Within r2SCAN, Zn3Hg2STe4 (space group No. 160) is found to have a density of 6.449 g/cm³, a mean distance to the nearest neighbour of 2.600 Å, a lattice constant a of 4.353 Å, a lattice constant c of 53.65 Å and a mean distance from the Hg site to its 4 nearest neighbours of 2.788 Å. MnCa2S3 (space group No. 164) was studied in PBEsol (remark: not the ground state), where its density equals 3.161 g/cm³, its mean distance to the nearest neighbour equals 2.699 Å, its lattice constant a equals 3.868 Å, its lattice constant c equals 9.375 Å and its mean distance from the Mn site to its 6 nearest neighbours equals 2.615 Å. Ti2YGe4 (space group No. 71) was studied in r2SCAN, where its density equals 6.085 g/cm³, its mean distance to the nearest neighbour equals 2.628 Å, its lattice constant a equals 3.708 Å, its lattice constant b equals 3.819 Å, its lattice constant c equals 18.32 Å and its mean distance from the Ti site to its 7 nearest neighbours equals 2.680 Å. ZnO2 (space group No. 205) (+3% [110] uniaxial strain) was studied in r2SCAN, where its density equals 5.497 g/cm³, its mean distance to the nearest neighbour equals 1.690 Å, its shortest distance from Zn to its first shell of neighbours equals 2.076 Å, its longest distance from Zn to its first shell of neighbours equals 2.132 Å and its mean transverse strain equals -0.916 %. Measurements on unstrained ZnO2 (Pa-3) find a density of 5.5 g/cm³. Within PBEsol, Cr7S8 (space group No. 12) (remark: not the ground state) is found to have a density of 4.857 g/cm³, a mean distance to the nearest neighbour of 2.325 Å, a lattice constant a of 10.78 Å, a lattice constant b of 6.749 Å, a lattice constant c of 7.890 Å and a β of the conventional cell of 132.4 °. Measurements on Cr7S8 (phase not stated) find a density of 4.303 g/cm³ (x-ray). Sc2Ru6B (space group Fm-3m) was studied in r2SCAN (remark: doubtful), where its density equals 9.184 g/cm³. PdAu5Ag4 (space group No. 10) was studied in r2SCAN, where its density equals 14.79 g/cm³, its mean distance to the nearest neighbour equals 2.859 Å, its lattice constant a equals 7.084 Å, its lattice constant b equals 2.889 Å, its lattice constant c equals 8.692 Å and its β of the conventional cell equals 106.1 °. Within PBEsol, La7O5F11 (space group No. 5) is found to have a density of 6.103 g/cm³, a mean distance to the nearest neighbour of 2.362 Å, a lattice constant a of 13.05 Å, a lattice constant b of 5.720 Å, a lattice constant c of 9.271 Å and a β of the conventional cell of 97.17 °. Within PBEsol, NiPt2Mn3Fe2 (space group No. 38) is found to have a density of 12.32 g/cm³, a mean distance to the nearest neighbour of 2.484 Å, a lattice constant a of 3.199 Å, a lattice constant b of 5.482 Å, a lattice constant c of 11.15 Å and a mean distance from the Mn site to its 13 nearest neighbours of 2.654 Å. Cu5Ni2Ru (space group No. 12) was studied in r2SCAN, where its density equals 9.562 g/cm³, its mean distance to the nearest neighbour equals 2.504 Å, its lattice constant a equals 8.193 Å, its lattice constant b equals 3.549 Å, its lattice constant c equals 7.120 Å and its β of the conventional cell equals 115.9 °. Within PBEsol, Sn4Co6Pd (space group No. 156) is found to have a density of 9.628 g/cm³, a mean distance to the nearest neighbour of 2.489 Å, a lattice constant a of 4.199 Å, a lattice constant c of 10.56 Å and a mean distance from the Co site to its first shell of neighbours of 2.734 Å. Within PBEsol, Pb4S2SeTe (space group No. 156) is found to have a density of 6.472 g/cm³, a mean distance to the nearest neighbour of 2.894 Å, a lattice constant a of 5.137 Å, a lattice constant c of 12.35 Å and a mean distance from the Pb site to its 4 nearest neighbours of 2.951 Å. Sc2Hf5N3 (space group No. 166) was studied in r2SCAN, where its density equals 10.44 g/cm³, its mean distance to the nearest neighbour equals 2.440 Å, its lattice constant a equals 3.209 Å, its lattice constant c equals 54.82 Å and its mean distance from the Sc site to its 12 nearest neighbours equals 3.209 Å. WNb4 (space group No. 87) was studied in r2SCAN, where its density equals 10.53 g/cm³, its mean distance to the nearest neighbour equals 2.801 Å, its lattice constant a equals 7.337 Å, its lattice constant c equals 3.253 Å and its mean distance from the Nb site to its 14 nearest neighbours equals 3.024 Å. Within r2SCAN, V7Mn (space group I4/mmm) is found to have a density of 6.676 g/cm³, a mean distance to the nearest neighbour of 2.535 Å, a lattice constant a of 4.163 Å, a lattice constant c of 11.81 Å and a mean distance from the Mn site to its 8 nearest neighbours of 2.527 Å. IrTi4Al5 (space group P4/mmm) was studied in r2SCAN, where its density equals 5.496 g/cm³, its mean distance to the nearest neighbour equals 2.761 Å, its lattice constant a equals 2.852 Å, its lattice constant c equals 19.26 Å and its mean distance from the Ti site to its 8 nearest neighbours equals 2.847 Å. Within PBEsol, Co10MoNb (space group No. 148) is found to have a density of 9.686 g/cm³, a mean distance to the nearest neighbour of 2.442 Å, a lattice constant a of 4.354 Å, a lattice constant c of 24.38 Å and a mean distance from the Nb site to its 12 nearest neighbours of 2.526 Å. HfZnO3 (space group No. 148) was studied in PBEsol, where its density equals 8.495 g/cm³, its mean distance to the nearest neighbour equals 2.028 Å, its lattice constant a equals 5.321 Å, its lattice constant c equals 13.96 Å and its mean distance from the Zn site to its 6 nearest neighbours equals 2.159 Å. Within r2SCAN, Sc4GaC2Bi (space group No. 187) is found to have a density of 5.559 g/cm³, a mean distance to the nearest neighbour of 2.491 Å, a lattice constant a of 3.384 Å, a lattice constant c of 14.53 Å and a mean distance from the Bi site to its 12 nearest neighbours of 3.304 Å. OsTa5 (space group No. 123) was studied in r2SCAN, where its density equals 17.52 g/cm³, its mean distance to the nearest neighbour equals 2.809 Å, its lattice constant a equals 3.225 Å, its lattice constant c equals 9.978 Å and its mean distance from the Os site to its 8 nearest neighbours equals 2.778 Å. NbTi3Si2 (space group No. 63) was studied in r2SCAN, where its density equals 5.184 g/cm³, its mean distance to the nearest neighbour equals 2.576 Å, its lattice constant a equals 4.979 Å, its lattice constant b equals 8.689 Å and its lattice constant c equals 8.668 Å. ScCsSe2 (space group No. 15) was studied in r2SCAN, where its density equals 3.546 g/cm³, its mean distance to the nearest neighbour equals 2.878 Å, its lattice constant a equals 8.361 Å, its lattice constant b equals 12.53 Å, its lattice constant c equals 6.662 Å and its β of the conventional cell equals 115.7 °. Within HSE06, Mg6Te5Se (space group C2/m) is found to have a density of 4.769 g/cm³, a mean distance to the nearest neighbour of 2.853 Å, a lattice constant a of 7.167 Å, a lattice constant b of 12.42 Å, a lattice constant c of 7.159 Å and a β of the conventional cell of 109.4 °. ZnFeMnMo (space group No. 216) (biaxially strained by -3% in the (001) plane) was studied in PBEsol, where its density equals 9.479 g/cm³, its mean distance to the nearest neighbour equals 2.495 Å, its shortest distance from Mn to its first shell of neighbours equals 2.495 Å, its longest distance from Mn to its first shell of neighbours equals 2.495 Å and its strain normal to the (001) plane equals 4.445 %.